At the scalar-relativistic LDA level, the isolated neutral As–Hf diatomic system (lowest state found, referenced to the free atoms) (remark: not checked against measurements) shows an E_int at R = 0.35 Å of 8213.1 eV, an E_int at R = 0.4 Å of 5553.8 eV, an E_int at R = 0.45 Å of 3893.7 eV, an E_int at R = 0.5 Å of 2799.6 eV, an E_int at R = 0.6 Å of 1485.6 eV and an E_int at R = 0.7 Å of 813.8 eV.

According to RPBE on r2SCAN geometries, Al on O's site in IrO2 (P42/mnm) (remark: not checked against measurements) has an Al impurity formation energy, referenced to bulk Al and O2 of 1.79 eV.

At the r2SCAN+rVV10 level, wz-AlN:Zn,Si with 16.7% Zn and 16.7% Si as percentages of all cation sites ((0001)-oriented film at +1% biaxial strain, single Al32Zn8Si8N48 special quasirandom structure) shows an average effective coordination number of Al of 3.9, a mean bond distance of Al to its bonded neighbours of 1.891 angstrom, an average effective coordination number of Zn of 3.9, a mean bond distance of Zn to its bonded neighbours of 2.018 angstrom, an average effective coordination number of Si of 3.9 and a mean bond distance of Si to its bonded neighbours of 1.774 angstrom.

According to PBE0-D3(BJ), the gas-phase reaction SiHMe3 + HF → SiMe3F + H2 has a magnitude of the imaginary frequency at the transition state of 960 cm-1, a dTS(F-H), breaking bond of 1.232 angstrom, a dTS(Si-H), breaking bond of 1.745 angstrom, a H···H separation in the TS geometry for the nascent bond of 0.936 angstrom and an internuclear distance of the partially formed Si-F bond in the activated complex of 2.022 angstrom.

At the r2SCAN + SOC + Boltzmann transport with a constant mean free path level, BaCuN (C2/c, No. 15) (r²SCAN geometry, b < c < a setting) (remark: the same calculation in r2SCAN missed its lab check; its Fermi surface is small, so slight doping could change this greatly; it has a gap, or nearly one, in some functional, so may be no metal; so anisotropic that a polycrystal's value can lie far from the mean) shows an apparent carrier density 1/(e·abs(⟨RH⟩)) at 295 K of 0.0142 ×10²² cm⁻³ and a ratio of Hall mobility to mean free path (in nm) at 295 K of 3.61 cm2/V·s.

At the detailed balance with unit sticking on rev-vdW-DF2 level, SiFI3 on the mixed silicon/titanium-terminated Ti5Si3 (0001) surface (remark: this method missed its lab check on binding energies; some starts fell apart, so it may be short-lived) shows a log10 of the desorption rate constant in s⁻¹ at 200 °C of -3.9, a log10 of the desorption rate constant in s⁻¹ at 300 °C of -0.5 and a log10 of the desorption rate constant in s⁻¹ at 400 °C of 1.9.

According to transition-state theory on rev-vdW-DF2//r2SCAN+rVV10, the reaction [C6H5N]H* + SiH(NMe2)3 → [C6H5N]SiH(NMe2)2* + HNMe2 (SiH(NMe2)3 = tris(dimethylamino)silane) at a full inhibitor layer of aniline (bound by aniline → C6H6N* + ½ H2; 1.9 per nm²) on clean (0001) facet of Ru (supercell area 1.57 nm², p_gas = 10 Pa) (remark: not checked against measurements; other bonds change too; with estimated vibrations) has a log10 of the net turnover frequency in s⁻¹ at 150 °C, neglecting competing reactions of -8.0, a log10 of the net turnover frequency in s⁻¹ at 250 °C, neglecting competing reactions of -7.2 and a log10 of the net turnover frequency in s⁻¹ at 350 °C, neglecting competing reactions of -6.7.

At the r2SCAN-D4//ωB97X-D3(BJ) level, gaseous Pt(OH)2 (name: dihydroxoplatinum) (remark: not checked against measurements; a ground state's spin is unsure) shows an IE_v of 9.49 eV, an AIE of 9.42 eV, a vertical electron affinity (VEA) of 2.05 eV and an adiabatic electron affinity (AEA) of 2.32 eV.

At the r2SCAN ΔSCF on r2SCAN+rVV10 geometries level, a C atom (bonded to 3 H and N; one of 3 alike) of intact adsorbed NMe3 on bare Rh(111) (coverage 1.01 per nm²) (remark: not checked against measurements) shows a core-level C 1s binding-energy shift (relative to C bonded to 3 H and N in gaseous NMe3, after adding the adsorbate-free surface's work function) of -0.63 eV, an initial-state part of the C 1s shift (relative to C bonded to 3 H and N in gaseous NMe3, after adding the adsorbate-free surface's work function) of 1.84 eV and a final-state (screening) part of the C 1s shift (relative to C bonded to 3 H and N in gaseous NMe3, after adding the adsorbate-free surface's work function) of -2.47 eV.

At the r2SCAN + T-matrix and Boltzmann transport level, N incorporated on the O sublattice in argutite (germanium dioxide) (defects of charge -1 at 1×10²⁰ cm⁻³, no scattering by free electrons or holes, mean over crystal directions) (remark: this method missed its lab check on dopants that give free carriers; the defect's scattering is probably a little low) shows a κL (300 K, boundary MFP 20 nm) of 14.8 W/mK, a κL (300 K, boundary MFP 100 nm) of 27.1 W/mK and a κL (300 K, boundary MFP 1000 nm) of 41.8 W/mK.

At the r2SCAN on r2SCAN+rVV10 geometries level, Gd on the Hf sublattice at the 180° domain boundary on (100) in polar orthorhombic HfO2 (Pca2_1, No. 29) (with the tetragonal pattern reversed and the polar layers in register, charge -1, defect at (0, 0, 0) of the non-polar parent's cell, one defect per 51 Å² of wall, wall moving with oxygen crossing the cation plane) (remark: not checked against measurements) shows an Eb of the pristine domain wall (same wall area) of 0.090 eV.

According to HSE06 (partly with r2SCAN force constants) + T-matrix and Boltzmann transport, Y incorporated on the In sublattice in indium arsenide (InAs) (charge-neutral) (remark: the same calculation in r2SCAN missed its lab check) has a defect density threshold for 10% suppression of κph at room temperature of 7.2e+18 per cm³ and a defect density threshold for 50% suppression of κph at room temperature of 1.4e+20 per cm³.

According to r2SCAN+rVV10, one Pb atom on defect-free freestanding single-layer GaS (at the relaxed adatom position) has a Bader charge on the Pb atom of 0.14 e, a Hirshfeld magnetic moment of Pb of 1.57 μ_B, a M_tot of 2 μ_B and a nearest-neighbour Pb–S distance of 2.75 angstrom.

At the ωB97M-V//ωB97X-D3(BJ) level, gaseous Mo(CO)5(PF3) (name: pentacarbonyl(trifluorophosphine)molybdenum) shows a C 2p AO contribution to the excess-electron MO (optimized anion) of 27 %, a P 3p AO contribution to the excess-electron MO (optimized anion) of 23 %, an O 2p AO contribution to the excess-electron MO (optimized anion) of 14 %, a Mo 4d AO contribution to the excess-electron MO (optimized anion) of 12 %, a F 2p AO contribution to the excess-electron MO (optimized anion) of 7 % and a P 3s AO contribution to the excess-electron MO (optimized anion) of 5 %.

According to transition-state theory on rev-vdW-DF2//r2SCAN+rVV10 (no better than guessing on published processes), the initial uptake of isopropoxodimethylaluminium after the inhibitor butanethiol (100 Pa; a layer with a one-molecule gap in each cell wherever it stays) on bare Cu(111) versus amorphous SiO2 with 4.1 OH per nm² (precursor at 10 Pa) (remark: this method missed its lab check on sticking probabilities; first steps on ideal surfaces, not a film's selectivity; one patch of a glass that a learned potential made; the limits are for a further step that takes 1 s or no time; the reference surface relaxed to a lower form; the slab has a lower form; this approach missed its lab check on selectivity; uptake on Cu(111) is rough; uptake on SiO2 may be too high) has a lower bound on the base-10 logarithm of the uptake rate on Cu(111) relative to SiO2 at 150 °C of -15.1, a lower bound on the base-10 logarithm of the uptake rate on Cu(111) relative to SiO2 at 250 °C of -13.3, a log10(uptake rate on Cu(111) / uptake rate on SiO2) at 150 °C, upper limit of -10.6 and a log10(uptake rate on Cu(111) / uptake rate on SiO2) at 250 °C, upper limit of -9.7.

According to DFT-r2SCAN, SiOCH/W(110) interface with a thin melt-quenched SiOCH layer on bcc W (film areal density 51×10¹⁴ cm⁻², averaged over 2 structural models, A = 114 Å²) (remark: not checked against measurements; a learned potential made the layer) has a fraction of reflected electrons with conserved in-plane wavevector of 0.36 and an interband reflection probability of electrons of 0.36.